Simulation summary

An isolated sheet of ZrSn2S6 was studied in LDA, where its electron affinity equals 5.87 eV.